1. Cu [#225], interstitial H paired with Zr substituting for Cu, supercell of 108 sites, pair distance 4.07 Å, 1 shared host neighbour, H with 6 neighbouring Cu: r²SCAN (remark: not checked against measurements) binding energy (positive for attraction) 0.023 eV
2. Ga adatom (single atom) on defect-free freestanding graphene: r2SCAN+rVV10 (remark: this method missed its lab check; may not be converged) maximum binding energy over all sites, relative to the free atom (positive = bound) 0.98 eV, penetration transition-state energy vs. free atom 8.91 eV, lowest-energy-site energy with respect to bulk gallium 2.05 eV, saddle-point energy for Ga permeation through the sheet, relative to bulk Ga 11.94 eV
3. one Cd atom on defect-free freestanding single-layer 1H-MoSe2: HSE06+rVV10 on r2SCAN+rVV10 geometries (remark: the same calculation in r2SCAN+rVV10 missed its lab check) maximum binding energy over all sites, relative to the free atom (positive = bound) 0.26 eV, penetration transition-state energy vs. free atom 4.45 eV
4. Al [#225], Mn on one Al site paired with F displaced from the center of a second, vacant Al site, cell with 108 lattice sites, actual separation 4.26 Å, nominal site separation 2.82 Å, no bridging host atom, F 3-fold coordinated to Al: PBEsol on rescaled r2SCAN geometries (remark: the same calculation in r2SCAN missed its lab check on indium's pairs in Cu and Ag; takes r2SCAN's k-mesh correction, which is too large for this functional; may include binding to the vacancy beside F; may not be converged with the k-mesh) binding energy (positive for attraction) -0.108 eV